When Be on Si's site next to vanadium (V, which isn't a vacancy) on Si's site in 4H-SiC (P63mc) (4H polytype, charge 0, spin 1/2, on the hexagonal site of Si and the quasi-cubic site of Si, about C1 symmetry, nucleus: C with 1 Be at 1.82 Å and 3 Si at 1.85 to 1.87 Å, 3.19 Å from the atom with the most spin) is calculated with DD-PBE0 on HSE06 geometries, the isotropic ¹³C hyperfine coupling a is 13.9 MHz, the axial ¹³C hyperfine coupling b (A∥ = a + 2b) is 8.57 MHz and the net spin on the atom (in its Voronoi cell) is 0.079 electrons.
When Be on C's site next to Sn on C's site in C (Fd-3m) (charge -1, spin 1/2, about C3v symmetry, nucleus: C with 4 C at 1.52 to 1.54 Å, 3.51 Å from the atom with the most spin, mean of 3 alike) is calculated with HSE06 hybrid DFT, the isotropic ¹³C hyperfine coupling a is 34.6 MHz, the axial ¹³C hyperfine coupling b (A∥ = a + 2b) is 2.57 MHz, the net spin on the atom (in its Voronoi cell) is 0.024 electrons, the net s spin on the atom (in its PAW sphere) is 0.005 electrons and the net p spin on the atom (in its PAW sphere) is 0.012 electrons.